{"formula": "gaseous GeH(NH2)2", "case": "name: diamidohydridogermanium", "xc": "binary-encounter-Bethe (BEB) theory on G0W0 levels//ωB97X-D3(BJ)", "remark": "not checked against measurements", "electron kinetic energy at the ionisation cross-section peak (E_peak) [eV]": 68}
{"formula": "gaseous SnCl(NH2)", "case": "name: amidochlorotin", "xc": "binary-encounter-Bethe (BEB) theory on G0W0 levels//ωB97X-D3(BJ)", "remark": "not checked against measurements", "electron kinetic energy at the ionisation cross-section peak (E_peak) [eV]": 62}
{"formula": "gaseous GeMe3(NC4H8)", "case": "name: trimethyl(pyrrolidino)germane", "xc": "binary-encounter-Bethe (BEB) theory on G0W0 levels//ωB97X-D3(BJ)", "remark": "not checked against measurements", "electron kinetic energy at the ionisation cross-section peak (E_peak) [eV]": 70}
{"formula": "gaseous In(OAc)2", "case": "name: bis(acetato)indium", "xc": "binary-encounter-Bethe (BEB) theory on G0W0 levels//ωB97X-D3(BJ)", "remark": "not checked against measurements", "electron kinetic energy at the ionisation cross-section peak (E_peak) [eV]": 88}
{"formula": "gaseous PbMe2", "case": "name: dimethyllead", "xc": "binary-encounter-Bethe (BEB) theory on G0W0 levels//ωB97X-D3(BJ)", "remark": "not checked against measurements; too low, as an outer core shell is left out", "electron kinetic energy at the ionisation cross-section peak (E_peak) [eV]": 60}
{"formula": "gaseous AlH(OiPr)", "case": "name: hydrido(isopropoxo)aluminium", "xc": "binary-encounter-Bethe (BEB) theory on G0W0 levels//ωB97X-D3(BJ)", "remark": "not checked against measurements", "electron kinetic energy at the ionisation cross-section peak (E_peak) [eV]": 70}
{"formula": "gaseous PH2", "case": "name: phosphorus dihydride", "xc": "binary-encounter-Bethe (BEB) theory on G0W0 levels//ωB97X-D3(BJ)", "remark": "not checked against measurements", "electron kinetic energy at the ionisation cross-section peak (E_peak) [eV]": 58}
{"formula": "gaseous Sb(NCO)3", "case": "name: tris(isocyanato)antimony", "xc": "binary-encounter-Bethe (BEB) theory on G0W0 levels//ωB97X-D3(BJ)", "remark": "not checked against measurements", "electron kinetic energy at the ionisation cross-section peak (E_peak) [eV]": 87}